Crystal, Symmetry, Case, Functional, Remark, Result
Si(111)-H (one H per top Si atom) with Cl substituted for H at 7.8 nm⁻², -, "one impact of a neutral 25 eV Ar atom, normal incidence, impact parameter 1.72 Å to Cl (2.1 Å above the top) and 1.72 Å to Si (at the top), slab at 0 K", RPBE on r2SCAN geometries, "not checked against measurements; one trajectory, not a mean", "lasting energy change (of the relaxed slab holding the Ar and whatever left it, at rest, over the untouched slab and the free projectile) 6.71 eV"
amorphous In-Zn oxide (In:Zn = 2:1), -, "In atom (with a share of the trapped electrons; neighbours O at 2.19, 2.22, 2.26 and 2.27 Å; nearest metal In at 2.85 Å; 2.15 Å from the defect) at an O vacancy (charge 0; the missing O was bonded to 3 In and 1 Zn; nearest metals In at 2.0 Å, In at 2.1 Å, In at 2.5 Å, Zn at 2.8 Å and In at 3.0 Å)", LAK ΔSCF on r2SCAN geometries, not checked against measurements; a learned potential made the glass; it may ionize in a larger cell, core-level In 3d binding-energy shift (relative to its element's mean in the defect-free film) -0.27 eV
4H-SiC, -, "substitutional sulfur on the carbon site complexed with substitutional vanadium on the silicon site, lowest-energy configuration for each charge state", DD-r2SCAN, not checked against measurements, "lowest principal value of the elastic dipole (positive if it expands the crystal) (charge +2, Fermi level at the valence band top) 1.0 eV; middle principal value of the elastic dipole (positive if it expands the crystal) (charge +2, Fermi level at the valence band top) 24.7 eV; highest principal value of the elastic dipole (positive if it expands the crystal) (charge +2, Fermi level at the valence band top) 25.0 eV"
*MoI₄ → *MoI₃ + *I on Mo(110) predosed with oxygen to 10.7 atoms nm⁻², -, surface cell area 1.12 nm², r2SCAN+rVV10//rev-vdW-DF2, "the same calculation in rev-vdW-DF2 missed its lab check on clean surfaces' barriers; the layer has a lower arrangement that the search missed; the saddle has no imaginary mode on a rigid slab; the layer rearranges into a higher form than its reference, and a lower one may exist", energy of the transition state relative to the gas-phase reactant -2.59 eV
amorphous In-Ga-Zn-O (In:Ga:Zn = 2:1:3), -, "Zn atom (bonded to 4 O; 3.70 Å from the defect) at an O vacancy (charge 0; the missing O was bonded to 2 In and 2 Zn; nearest metals In at 1.6 Å, Zn at 1.8 Å, In at 2.3 Å, Zn at 2.5 Å and Zn at 3.4 Å)", r²SCAN, such values missed their lab check; a learned potential made the glass, quadrupole coupling C_Q of ⁶⁷Zn 17.7 MHz; field-gradient asymmetry η 0.74
β-Si3N4(0001) with 6.0 Cl and 6.0 NH per nm², -, "etch step (*N)2(*NH)SiCl + H2O(g) → (*N)(*NH)SiCl(OH) + *NH (H2O breaking the Si-N back bond (to *N)), 1.50 nm² cell", transition-state theory on HSE06-D3(BJ)//r2SCAN+rVV10, r2SCAN+rVV10 missed its lab check on barriers, "log10 of the rate of crossing the barrier in s⁻¹ (from the gas at 1 Torr, per free site, 25 °C) -35.6; log10 of the rate of crossing the barrier in s⁻¹ (from the gas at 1 Torr, per free site, 250 °C) -19.6; log10 of the rate of crossing the barrier in s⁻¹ (from the gas at 1 Torr, per free site, 600 °C) -11.0; log10 of the rate constant of crossing the barrier in s⁻¹ (from the adsorbed state, 25 °C) -29.8"
phosphosilicate glass with one P to eight Si (modelled as Si32P4O74), -, "reaction P-O + H2S → P-SH + H-O of one molecule with one P-O bond, lowest found in a search over such bonds", r2SCAN on r2SCAN+rVV10 geometries, the same calculation in r2SCAN+rVV10 missed its lab check on reaction energies; the glass is a bond-switching model, "reaction energy (from the free gas and the empty glass, negative if favourable) 0.14 eV"
formation of NH₂* and OH* from NH₃* and O* on the silicon-terminated HfSi(210) surface (indexed with b < c < a), -, -, RPBE//rev-vdW-DF2, not checked against measurements, reaction energy (each species adsorbed separately) 0.92 eV
short-circuited Pt(111)/Hf₀.₅Zr₀.₅O₂(111)/Pt(111) capacitor with the film in the ferroelectric Pca2_1 phase, -, "6 cation planes thick, ordered alloy, fcc Pt strained to fit the film, abrupt single-domain model, polarization counted from cubic fluorite, with Al in place of all the outermost cations and 1/2 O removed for each outermost cation at its top interface, polarized toward the top interface, at the interface that the polarization points toward", r2SCAN+rVV10, not checked against measurements; an electrode reconstructed; the film reconstructed here, distance from the film's outermost cations to the electrode's first plane 2.48 Å; buckling of the electrode's first plane 0.40 Å; Bader charge of the nearer half of the electrode -2.80 e/nm²; mean Bader charge of the film's outermost O -1.40 e; greatest height of the film's O beyond its outermost cations 0.70 Å
amorphous In-Ga-O with In:Ga = 1:2, -, "Ga atom (bonded to 5 O; 3.12 Å from the defect) at interstitial H (charge -1; as H on metal; nearest metals Ga at 1.6 Å, In at 2.1 Å, Ga at 2.8 Å, Ga at 2.8 Å and Ga at 2.8 Å)", r²SCAN, such values missed their lab check; a learned potential made the glass; usually not the lowest form at this charge, quadrupole coupling C_Q of ⁷¹Ga 10.9 MHz; field-gradient asymmetry η 0.63
α-Al2O3, R-3c, "Ca on Al's site next to Mg on Al's site, charge -1, spin 1/2, about C1 symmetry, nucleus: O with 4 Al at 1.86 to 1.98 Å, 4.93 Å from the atom with the most spin", r2SCAN on HSE06 geometries, -, quadrupole coupling eQVzz/h of ¹⁷O 2.14 MHz; net spin on the atom (in its Voronoi cell) 0.022 electrons
amorphous Ga-Zn oxide (Ga:Zn = 1:2), -, "Zn atom (neighbours O at 1.85, 1.86 and 2.00 Å; nearest metal Zn at 2.87 Å; 4.52 Å from the defect) at an O vacancy holding one H (charge 0; as H on metal; the missing O was bonded to 1 Ga and 2 Zn; nearest metals Zn at 1.7 Å, Ga at 1.9 Å, Zn at 2.3 Å, Zn at 3.2 Å and Zn at 3.4 Å)", r²SCAN, not checked against measurements; a learned potential made the glass; it may ionize in a larger cell; the isotropic part lacks core polarization; this form is never the stable one in HSE06, isotropic ⁶⁷Zn hyperfine coupling 21.5 MHz; principal ⁶⁷Zn hyperfine value (smallest in size) 21.2 MHz; principal ⁶⁷Zn hyperfine value (middle in size) 21.3 MHz; principal ⁶⁷Zn hyperfine value (largest in size) 22.1 MHz
amorphous In-Ga-Zn-O (In:Ga:Zn = 1:3:6), -, "O atom (bonded to 1 In, 1 Ga and 1 Zn; 2.91 Å from the defect) at interstitial H (charge -1; as H on metal; nearest metals Ga at 1.6 Å, Ga at 2.0 Å, Ga at 2.9 Å, In at 3.0 Å and Zn at 3.3 Å)", r²SCAN, "not checked against measurements; a learned potential made the glass; usually not the lowest form at this charge; without the cell's charged background, about 0.2 eV higher per unit of positive charge; with the core hole its sign may differ", initial-state O 1s binding-energy shift (relative to its element's mean in the defect-free film) -0.41 eV; initial-state O 1s binding-energy shift (relative to the same atom without the defect) -0.07 eV
the reaction W(C6H6)2(g) + 12 O3(g) → W(s) + C6H6(g) + 6 CO2(g) + 3 H2(g) + 12 O2(g), -, -, ωB97M(2) with measured sublimation enthalpies, the same calculation in ωB97M-V missed its lab check, reaction enthalpy at 298 K -48.83 eV
fluorinated monoclinic HfO₂(001) with 7.6 × 10¹⁴ bridging F atoms/cm², -, "N atom (bonded to N) of intact adsorbed N2O, coverage = 0.95/nm2", r2SCAN ΔSCF on r2SCAN+rVV10 geometries, "its lab check passed, but had no case like this; one of several forms of this termination; the surface is metastable, as it has a lower form; less sure, as electrons probably drifted into a level that the hole pulls down", "core-level N 1s binding energy (from the vacuum level of the adsorbate-free surface, calibrated to one measured line) 408.11 eV"
gas-phase transition state leading from CoCl₂ and CH₃CH₂I to the oxidative-addition product Co(C₂H₅)Cl₂I, -, doublet reaction channel, ωB97X-D3(BJ), -, C-I distance (breaking bond) 2.71 Å; C-I Mayer bond order (breaking bond) 0.33; Co-C distance (forming bond) 1.97 Å; Co-C Mayer bond order (forming bond) 0.72; Co-I distance (forming bond) 2.43 Å; Co-I Mayer bond order (forming bond) 0.92
adsorbate-free CoSi₂(111) cut to expose an intact Si-Co-Si sandwich layer, -, "O atom (bonded to C and Ti, and to Si of the surface; one of 3 alike) of intact adsorbed Ti(OMe)4, coverage = 0.91/nm2", PBEsol ΔSCF on r2SCAN+rVV10 geometries, not checked against measurements, "core-level O 1s binding-energy shift (relative to O bonded to C and Ti in gaseous Ti(OMe)4, after adding the adsorbate-free surface's work function) 1.12 eV"
palladium adatom on silver (100), -, -, r2SCAN+rVV10, this method missed its lab check on metal adatoms, adsorption energy from the free atom (negative if bound) -3.500 eV
the aqueous cleavage of the Ge-O bond of GeF3-OSi(OH)3 (a cluster model of a silicate of Ge) by HF2⁻, -, "3 further explicit waters, etchant at 1 mol/L, associative path", ωB97M-V/C-PCM//B3LYP-D4, this method missed its lab check, "Gibbs energy barrier at 25 °C (largest rise from the reactants or any minimum reached first) 34.2 kJ/mol; log10 of the Eyring rate per bond in s⁻¹ (25 °C, 1 mol/L of etchant) 6.8"
monoclinic As2Se3, P21/c, "Ni on As's site, on the 4e site with 3 Se neighbours at a mean 2.42 Å, in the growth that favours it most, with chemical potentials relative to the elements of -0.76 eV for Ni and -0.11 eV for As", r2SCAN+rVV10 with HSE06 band edges, not checked against measurements, formation energy with Fermi level in mid gap 1.27 eV
AlN, -, "substitutional magnesium on the aluminum site complexed with substitutional sulfur on the nitrogen site, charge +1, spin 1/2, about Cs symmetry, nucleus: Al with 4 N at 1.87 to 1.90 Å, 4.63 Å from the atom with the most spin, mean of 2 alike", r2SCAN on HSE06 geometries, the isotropic part lacks core polarization, isotropic ²⁷Al hyperfine coupling a -2.07 MHz; axial ²⁷Al hyperfine coupling b (A∥ = a + 2b) 1.18 MHz
the aqueous cleavage of the Si-Si bond of SiH2(OH)-SiH3 (a cluster model of silicon) by F⁻ with NH4⁺, -, "3 further explicit waters, etchant at 1 mol/L, its parts already together, associative path", PBE0-D3(BJ)/SMD//B3LYP-D4, this method missed its lab check, "Gibbs energy barrier at 25 °C (largest rise from the reactants or any minimum reached first) 59.7 kJ/mol; log10 of the Eyring rate per bond in s⁻¹ (25 °C, 1 mol/L of preassociated etchant) 2.3"
WC, P-6m2, substitutional osmium on the carbon site, r²SCAN, -, Bader charge of Os -0.81 e; magnetic moment of Os 0 μB; relaxation volume 16.3 Å³; shortest Os-C distance 2.20 Å; shortest Os-W distance 2.32 Å
CH₃CH₂OH* → CH₃CHOH* + H* on Rh(111) precovered with 1.3 hfac nm⁻², -, "1.57 nm² cell, hfac: hexafluoroacetylacetonate", rev-vdW-DF2, -, C-H distance in the transition state (breaking bond) 1.51 Å; magnitude of the transition state's imaginary frequency (rigid slab) 876 cm-1; net Bader charge on the adsorbate in the transition state 0.13 e; zero-point correction to the forward barrier -0.17 eV